{"formula": "BaAl2Ga2O7", "sg": "P63/m, no. 176", "case": "at 6 GPa", "xc": "HSE06", "length of lattice vector a [Å]": 4.955, "c-axis length [Å]": 13.30, "calculated density [g/cc]": 5.199, "average nearest-neighbor distance [Å]": 1.867, "smallest first-neighbour distance of barium [Å]": 2.741, "longest center-to-vertex distance in the Ba coordination polyhedron [Å]": 2.861}
{"formula": "SrCaO2", "sg": "P-3m1", "case": "P-3m1 order with 25% unlike pairs", "xc": "HSE06", "length of lattice vector a [Å]": 3.427, "c-axis length [Å]": 12.03, "calculated density [g/cc]": 4.335, "average nearest-neighbor distance [Å]": 2.476}
{"formula": "Y3C", "sg": "R-3m", "case": "at 0.5 GPa", "xc": "r2SCAN", "length of lattice vector a [Å]": 3.591, "c-axis length [Å]": 27.45, "calculated density [g/cc]": 4.530, "average nearest-neighbor distance [Å]": 2.753, "smallest first-neighbour distance of yttrium [Å]": 2.474, "longest center-to-vertex distance in the Y coordination polyhedron [Å]": 3.834}
{"formula": "C26H10N4", "sg": "P-1, no. 2", "xc": "r2SCAN+D3(BJ)", "remark": "doubtful: two programs disagree under rVV10", "length of lattice vector a [Å]": 3.845, "cell length b [Å]": 9.546}
{"formula": "Co4NiPt4Cu", "sg": "Cm", "case": "at 6 GPa", "xc": "PBEsol", "length of lattice vector a [Å]": 15.73, "cell length b [Å]": 2.634, "c-axis length [Å]": 6.149, "calculated density [g/cc]": 15.32, "average nearest-neighbor distance [Å]": 2.467, "smallest first-neighbour distance of nickel [Å]": 2.509}
{"formula": "Sc2ZrPd", "sg": "P4/mmm, no. 123", "xc": "r2SCAN", "length of lattice vector a [Å]": 3.320, "c-axis length [Å]": 7.551, "calculated density [g/cc]": 5.736, "average nearest-neighbor distance [Å]": 2.932, "smallest first-neighbour distance of zirconium [Å]": 3.197, "longest center-to-vertex distance in the Zr coordination polyhedron [Å]": 3.320}
{"formula": "Ti4ZnRh", "sg": "P4/nmm", "case": "-0.75% uniaxial strain along [110]", "xc": "r2SCAN", "length of lattice vector a [Å]": 3.039, "c-axis length [Å]": 20.34, "calculated density [g/cc]": 6.363, "average nearest-neighbor distance [Å]": 2.703, "smallest first-neighbour distance of titanium [Å]": 2.668, "longest center-to-vertex distance in the Ti coordination polyhedron [Å]": 3.524}
{"formula": "MnHg3Se4", "sg": "P-43m, no. 215", "case": "AFM, alternating (111) planes", "xc": "PBEsol", "length of lattice vector a [Å]": 6.043, "calculated density [g/cc]": 7.319, "average nearest-neighbor distance [Å]": 2.553}
{"formula": "TlI-type SnS", "case": "uniaxial strain ε = -1.6% along [010]", "xc": "r2SCAN+rVV10", "length of lattice vector a [Å]": 4.075, "cell length b [Å]": 11.38, "c-axis length [Å]": 4.071, "calculated density [g/cc]": 5.307, "average nearest-neighbor distance [Å]": 2.568, "smallest first-neighbour distance of tin [Å]": 2.568, "experiment": "unstrained SnS (herzenbergite, Pnma): density = 5.2 g/cm³ (from X-ray cell)"}
{"formula": "B2Al2NP3", "sg": "P3m1, no. 156", "case": "uniaxial strain ε = +0.5% along [11-20]", "xc": "r2SCAN", "length of lattice vector a [Å]": 3.316, "c-axis length [Å]": 11.32, "calculated density [g/cc]": 2.802, "average nearest-neighbor distance [Å]": 1.948, "smallest first-neighbour distance of boron [Å]": 1.589, "longest center-to-vertex distance in the B coordination polyhedron [Å]": 2.024}
{"formula": "C4Cl3CoO4Ge", "sg": "R3, no. 146", "case": "at 1.5 GPa", "xc": "r2SCAN+D3(BJ)", "length of lattice vector a [Å]": 9.487, "c-axis length [Å]": 8.593, "calculated density [g/cc]": 2.603, "average nearest-neighbor distance [Å]": 1.499, "smallest first-neighbour distance of chlorine [Å]": 2.154, "longest center-to-vertex distance in the Cl coordination polyhedron [Å]": 2.154}
{"formula": "Y2Ni2O7", "sg": "Fd-3m, no. 227", "xc": "HSE06", "length of lattice vector a [Å]": 9.763, "calculated density [g/cc]": 5.814, "average nearest-neighbor distance [Å]": 1.947}
{"formula": "C10H12O8", "sg": "P-1, no. 2", "case": "at 1.5 GPa", "xc": "r2SCAN+D3(BJ)", "length of lattice vector a [Å]": 4.728, "cell length b [Å]": 6.951, "c-axis length [Å]": 8.408, "calculated density [g/cc]": 1.672, "average nearest-neighbor distance [Å]": 1.166, "smallest first-neighbour distance of carbon [Å]": 1.081}
{"formula": "Th2NAsO", "sg": "P3m1, no. 156", "xc": "HSE06", "length of lattice vector a [Å]": 4.041, "c-axis length [Å]": 6.969, "calculated density [g/cc]": 9.585, "average nearest-neighbor distance [Å]": 2.498}
{"formula": "Zn3N2", "sg": "Fmmm, no. 69", "case": "uniaxial strain ε = -3.6% along [001]", "xc": "r2SCAN", "length of lattice vector a [Å]": 4.419, "cell length b [Å]": 4.408, "c-axis length [Å]": 11.78, "calculated density [g/cc]": 6.490, "average nearest-neighbor distance [Å]": 1.905, "smallest first-neighbour distance of zinc [Å]": 1.804, "experiment": "unstrained Zn3N2 (cubic D5_3 type, Ia-3): density = 6.22 g/cm³"}
{"formula": "Al7P2As3Sb2", "sg": "R3m, no. 160", "xc": "r2SCAN", "length of lattice vector a [Å]": 4.070, "c-axis length [Å]": 70.06, "calculated density [g/cc]": 3.564, "average nearest-neighbor distance [Å]": 2.459}